Computed values

Formula	Case	Functional	Remark	Log10 of the rate constant of crossing the barrier in s⁻¹ (from the adsorbed state, 25 °C)	Log10 of the rate constant of crossing the barrier in s⁻¹ (from the adsorbed state, 250 °C)	Log10 of the rate constant of crossing the barrier in s⁻¹ (from the adsorbed state, 600 °C)
a-SiO2 surface, F surface density 4.1 nm⁻²	etch step (*O)2SiF2 + Cl(g) → (*O)SiClF2 + *O• (Cl• breaking the Si-O back bond, from the Si side; once the site has reacted with 1 HF), one Si at the site coordinated before the step to F at 1.56 and 1.57 Å and O at 1.60 and 1.60 Å, 1.45 nm² simulation cell	transition-state theory on HSE06-D3(BJ)//r²SCAN+rVV10	this method missed its lab check on barriers; one patch of a glass that a learned potential made; one site of one small amorphous model; semilocal DFT tends to lower or remove radicals' barriers; the surface is metastable, as it has a lower form	-11.8	-1.7	3.7